Computed values

formula & space group & method & remark & result \\
\hline
Al$_{3}$Cu$_{2}$PdRhZn & R3m & r²SCAN & - & elastic shear modulus 62 GPa; Young's modulus of elasticity 165 GPa \\
O$_{4}$TiV & C2/m & r²SCAN+U & the magnetic order is undecided & net magnetic moment μ 0.17 Bohr magnetons per atom \\
GeOs$_{4}$Si$_{5}$ & P2$_{1}$2$_{1}$2 & r²SCAN & - & E$_{form}$ -0.36 eV atom⁻¹ \\
BCs$_{2}$InTe$_{5}$ & P$\bar{1}$ & r²SCAN+rVV10 & - & E$_{form}$ -0.60 eV atom⁻¹ \\